According to DFT (PBE), tetragonal ordered In$_{0.5}$Al$_{0.5}$Sb (space group P$\bar{4}$m2) ((001)-plane biaxial strain: -0.75%) has a computed smallest direct gap of 0.282 eV. At the DFT (PBEsol) level, cubic C4 Ta1 Ti3 (space group Pm$\bar{3}$m) shows a Poisson's ratio (Hill average) of 0.207, a longitudinal speed of sound in a polycrystal of 8.747 km/s, a transverse speed of sound in a polycrystal of 5.319 km/s and an elastic Debye temperature of 805.8 K. At the MS2 level, orthorhombic Al1 As3 Ga1 In1 (space group Imm2) (remark: doubtful: it includes the strain energy of another functional's geometry) shows a formation energy of -0.38 eV/atom. At the r2SCAN meta-GGA level, tetragonal Ca2 O6 Ta1 Zr1 (space group P4/mmm) shows a density of states within about 0.2 eV of the Fermi level of 0.193 states/eV per atom. At the DFT (PBE) level, rhombohedral ordered Cd$_{0.5}$Zn$_{0.5}$Se$_{0.5}$Te$_{0.5}$ (space group R3m) ((0001)-plane biaxial strain: -1.6%) shows a computed smallest direct gap of 0.629 eV. At the DFT (PBEsol) level, InGa2Bi3 (space group P3m1) (+1.6% biaxial strain in the (0001) plane) shows a lattice constant a of 4.633 Å, a lattice constant c of 11.12 Å, a density of 7.079 g/cm³, a mean distance to the nearest neighbour of 2.778 Å, a shortest distance from Bi to its first shell of neighbours of 2.743 Å and a longest distance from Bi to its first shell of neighbours of 2.908 Å. At the MACE-MPA-0 (machine-learned potential) level, rhombohedral ordered MgSn$_{0.5}$Ge$_{0.5}$O$_{3}$ (space group R3) shows an elastic constant C44 of 82.92 GPa, a Poisson's ratio (Hill average) of 0.271, a longitudinal speed of sound in a polycrystal of 7.246 km/s, a transverse speed of sound in a polycrystal of 4.060 km/s and an elastic Debye temperature of 608.4 K. At the PET-MAD-S 1.6 (machine-learned potential) level, trigonal Cr1 Mo1 N5 Nb3 (space group P3m1) shows a volume of 10.2 Å³/atom.